| formula | system | theory | remark | stable defect charge state q from VBM to CBM of Si [e] |
|---|---|---|---|---|
| Si dangling bond (backed by two O and one Si) with added F near the interface of SiO2 on Si(110) | 1.4 Å from interface 1 on the amorphous SiO₂ side | HSE06 | one site in one model; shallow levels aren't counted; a lower structure may be missing | 0.00 |